DFT results

HSE06 hybrid DFT run on orthorhombic MoPd2Ge3 (Pmc21, #26), neutral Mo_{Ge} (next to 2 Ge, 1 Mo and 5 Pd), 24-atom cell finished: mean density of states in a window of roughly ±0.4 eV centred on EF = 0.271 states/eV per atom